First-principles data

Calculations on wurtzite GaN in which Zn replaces 4.17% of the cations and O replaces 4.17% of the anions (unstressed, disorder represented by a single Ga46Zn2N46O2 quasirandom cell) with r²SCAN+rVV10 yield a mean Bader charge of Ga of 1.67 e, a mean Bader charge of Zn of 1.13 e, a mean Bader charge of N of -1.66 e and a mean Bader charge of O of -1.34 e. Calculations on amorphous Ga2O3 with DFT (r2SCAN) (remark: a learned potential made the glass) yield a mean Bader charge of Ga of 1.98 e and a mean Bader charge of O of -1.32 e. Calculations on Ga0.75Sc0.25N (wurtzite), B content 16.7% of cation sites (unstressed, disorder represented by a single Ga28Sc12B8N48 quasirandom cell) with r²SCAN+rVV10 yield a mean Bader charge of Ga of 1.63 e, a mean Bader charge of B of 2.21 e, a mean Bader charge of Sc of 1.88 e and a mean Bader charge of N of -1.79 e. Calculations on wurtzite GaN with 4.17% Li and 8.33% Ti on the cation sublattice (unstressed, disorder represented by a single Ga42Ti4Li2N48 quasirandom cell) with r²SCAN+rVV10 yield a mean Bader charge of Ga of 1.66 e, a mean Bader charge of Ti of 2.05 e, a mean Bader charge of Li of 0.87 e and a mean Bader charge of N of -1.66 e. With r²SCAN+rVV10, we obtain for GaN (wurtzite), Yb content 16.7% of cation sites (unstressed, disorder represented by a single Ga40Yb8N48 quasirandom cell) a mean Bader charge of Ga of 1.64 e, a mean Bader charge of Yb of 1.94 e and a mean Bader charge of N of -1.69 e. With r²SCAN+rVV10, we obtain for Ga-doped tetragonal (P42/nmc) ZrO2 with Ga on 6.25% of cation sites and compensating vacancies on 1.56% of O sites (epitaxial constraint: polar phase (111), biaxial strain +2%, orientation of lowest energy for this phase, 1 SQS, Zr30Ga2O63) (remark: the tetragonal cell is distorted, and is tetragonal only on average) a mean Bader charge of Ga of 1.98 e, a mean Bader charge of Zr of 2.69 e and a mean Bader charge of O of -1.34 e. Calculations on B1-phase GaN with Y occupying 8.33% of cation sites (unstressed, disorder represented by a single Ga44Y4N48 quasirandom cell) with r²SCAN+rVV10 yield a mean Bader charge of Ga of 1.72 e, a mean Bader charge of Y of 2.02 e and a mean Bader charge of N of -1.75 e. With r²SCAN+rVV10, we obtain for layered hexagonal Ga0.75Sc0.25N doped with 4.17 cat% B, held flat (unstressed, disorder represented by a single Ga34Sc12B2N48 quasirandom cell) a mean Bader charge of Ga of 1.67 e, a mean Bader charge of Sc of 1.90 e, a mean Bader charge of B of 2.25 e and a mean Bader charge of N of -1.75 e. With r²SCAN+rVV10, we obtain for cubic rocksalt (B1) GaN with zinc and niobium substituting 4.17% and 2.08% of the cations, respectively (unstressed, disorder represented by a single Ga45Zn2NbN48 quasirandom cell) a mean Bader charge of Ga of 1.76 e, a mean Bader charge of Nb of 2.52 e, a mean Bader charge of Zn of 1.22 e and a mean Bader charge of N of -1.75 e. With r²SCAN+rVV10, we obtain for wurtzite GaN with Y on 16.7% of the cation sites ((0001) film at +2% biaxial strain, one quasi-random Ga40Y8N48 cell) a mean Bader charge of Ga of 1.63 e, a mean Bader charge of Y of 2.01 e and a mean Bader charge of N of -1.69 e. Calculations on wurtzite GaN with B on 4.17% of the cation sites ((0001) film at -1% biaxial strain, one quasi-random Ga46B2N48 cell) with r²SCAN+rVV10 yield a mean Bader charge of Ga of 1.67 e, a mean Bader charge of B of 2.22 e and a mean Bader charge of N of -1.69 e. With r²SCAN+rVV10, we obtain for zb-GaN:Zn,Nb with Zn on 25% and Nb on 12.5% of cation sites (unstressed, disorder represented by a single Ga30Zn12Nb6N48 quasirandom cell) a mean Bader charge of Ga of 1.64 e, a mean Bader charge of Nb of 2.33 e, a mean Bader charge of Zn of 1.11 e and a mean Bader charge of N of -1.60 e. With r²SCAN+rVV10, we obtain for layered hexagonal GaN doped with 45.8 cat% Sc, held flat (unstressed, disorder represented by a single Ga26Sc22N48 quasirandom cell) a mean Bader charge of Ga of 1.66 e, a mean Bader charge of Sc of 1.89 e and a mean Bader charge of N of -1.77 e. With r²SCAN+rVV10, we obtain for layered hexagonal GaN doped with 8.33 cat% La, held flat (Ga44La4N48 SQS supercell, one configuration, coherent with wurtzite (0001) at 0% biaxial strain) a mean Bader charge of Ga of 1.66 e, a mean Bader charge of La of 1.86 e and a mean Bader charge of N of -1.68 e. With r²SCAN+rVV10, we obtain for zb-GaN:Zn,Nb with Zn on 8.33% and Nb on 4.17% of cation sites (unstressed, disorder represented by a single Ga42Zn4Nb2N48 quasirandom cell) a mean Bader charge of Ga of 1.65 e, a mean Bader charge of Nb of 2.36 e, a mean Bader charge of Zn of 1.10 e and a mean Bader charge of N of -1.63 e. With r²SCAN+rVV10, we obtain for Ga0.75Sc0.25N (wurtzite), In content 4.17% of cation sites (unstressed, disorder represented by a single Ga34Sc12In2N48 quasirandom cell) a mean Bader charge of Ga of 1.65 e, a mean Bader charge of Sc of 1.90 e, a mean Bader charge of In of 1.55 e and a mean Bader charge of N of -1.71 e. With r²SCAN+rVV10, we obtain for zinc blende GaN with Y on 16.7% of the cation sites (stress-free, one quasi-random Ga40Y8N48 cell) a mean Bader charge of Ga of 1.62 e, a mean Bader charge of Y of 1.97 e and a mean Bader charge of N of -1.68 e. With r²SCAN+rVV10, we obtain for wurtzite GaN with 8.33% Zn and 8.33% Ti on the cation sublattice ((0001) growth plane, +2% biaxial strain, disorder represented by a single quasi-random Ga40Zn4Ti4N48 supercell) a mean Bader charge of Ga of 1.66 e, a mean Bader charge of Zn of 1.12 e, a mean Bader charge of Ti of 2.05 e and a mean Bader charge of N of -1.65 e. Calculations on B3-type GaN with Yb at 4.17% cation-site occupancy (unstressed, disorder represented by a single Ga46Yb2N48 quasirandom cell) with r²SCAN+rVV10 yield a mean Bader charge of Ga of 1.65 e, a mean Bader charge of Yb of 1.93 e and a mean Bader charge of N of -1.66 e. Calculations on layered hexagonal GaN doped with 16.7 cat% Gd, held flat (Ga40Gd8N48 SQS supercell, one configuration, coherent with wurtzite (0001) at -1% biaxial strain) with r²SCAN+rVV10 yield a mean Bader charge of Ga of 1.64 e, a mean Bader charge of Gd of 1.91 e and a mean Bader charge of N of -1.69 e. With r²SCAN+rVV10, we obtain for GaN (wurtzite), Lu content 16.7% of cation sites ((0001) growth plane, +3% biaxial strain, disorder represented by a single quasi-random Ga40Lu8N48 supercell) a mean Bader charge of Ga of 1.63 e, a mean Bader charge of Lu of 1.98 e and a mean Bader charge of N of -1.69 e. Calculations on wurtzite GaN with Sc on 16.7% of the cation sites ((0001) film at +1% biaxial strain, one quasi-random Ga40Sc8N48 cell) with r²SCAN+rVV10 yield a mean Bader charge of Ga of 1.65 e, a mean Bader charge of Sc of 1.90 e and a mean Bader charge of N of -1.69 e. With r²SCAN+rVV10, we obtain for wurtzite GaN with 6.25% Zn and 2.08% Mo on the cation sublattice (unstressed, disorder represented by a single Ga44Zn3MoN48 quasirandom cell) a mean Bader charge of Ga of 1.67 e, a mean Bader charge of Zn of 1.12 e, a mean Bader charge of Mo of 2.26 e and a mean Bader charge of N of -1.64 e. With r²SCAN+rVV10, we obtain for GaN:Si with compensating cation vacancies, layered hexagonal with the layers fixed flat, cation-site fractions 6.25% Si and 2.08% vacant (unstressed, disorder represented by a single Ga44Si3N48 quasirandom cell) a mean Bader charge of Ga of 1.71 e, a mean Bader charge of Si of 3.14 e and a mean Bader charge of N of -1.76 e. Calculations on rock salt GaN with Zn on 16.7% of the cation sites and Ta on 8.33% of the cation sites (stress-free, one quasi-random Ga36Zn8Ta4N48 cell) with r²SCAN+rVV10 yield a mean Bader charge of Ga of 1.74 e, a mean Bader charge of Ta of 2.65 e, a mean Bader charge of Zn of 1.20 e and a mean Bader charge of N of -1.73 e. Calculations on B1-phase GaN with Er occupying 8.33% of cation sites (unstressed, disorder represented by a single Ga44Er4N48 quasirandom cell) with r²SCAN+rVV10 yield a mean Bader charge of Ga of 1.73 e, a mean Bader charge of Er of 1.97 e and a mean Bader charge of N of -1.75 e. Calculations on B3-type GaN with Dy at 25% cation-site occupancy (unstressed, disorder represented by a single Ga36Dy12N48 quasirandom cell) with r²SCAN+rVV10 yield a mean Bader charge of Ga of 1.61 e, a mean Bader charge of Dy of 1.88 e and a mean Bader charge of N of -1.68 e. Calculations on cubic rocksalt (B1) GaN with zinc and hafnium substituting 8.33% and 8.33% of the cations, respectively (unstressed, disorder represented by a single Ga40Zn4Hf4N48 quasirandom cell) with r²SCAN+rVV10 yield a mean Bader charge of Ga of 1.74 e, a mean Bader charge of Hf of 2.44 e, a mean Bader charge of Zn of 1.20 e and a mean Bader charge of N of -1.76 e. Calculations on zinc blende GaN with Mg on 25% of the cation sites and Ta on 12.5% of the cation sites (stress-free, one quasi-random Ga30Mg12Ta6N48 cell) with r²SCAN+rVV10 yield a mean Bader charge of Ga of 1.62 e, a mean Bader charge of Ta of 2.47 e, a mean Bader charge of Mg of 1.69 e and a mean Bader charge of N of -1.75 e. With r²SCAN+rVV10, we obtain for zb-GaN:Li,Nb with Li on 12.5% and Nb on 12.5% of cation sites (unstressed, disorder represented by a single Ga36Li6Nb6N48 quasirandom cell) a mean Bader charge of Ga of 1.64 e, a mean Bader charge of Nb of 2.34 e, a mean Bader charge of Li of 0.88 e and a mean Bader charge of N of -1.63 e. Calculations on cubic rocksalt (B1) GaN with zinc and niobium substituting 33.3% and 16.7% of the cations, respectively (unstressed, disorder represented by a single Ga24Zn16Nb8N48 quasirandom cell) with r²SCAN+rVV10 yield a mean Bader charge of Ga of 1.73 e, a mean Bader charge of Nb of 2.45 e, a mean Bader charge of Zn of 1.19 e and a mean Bader charge of N of -1.67 e. With r²SCAN+rVV10, we obtain for ZrO2:Ga,Nb (12.5 and 12.5 cat%, respectively) in the monoclinic P21/c phase (unstressed, disorder represented by a single Zr24Ga4Nb4O64 quasirandom cell) a mean Bader charge of Ga of 2.02 e, a mean Bader charge of Zr of 2.68 e, a mean Bader charge of Nb of 2.87 e and a mean Bader charge of O of -1.31 e.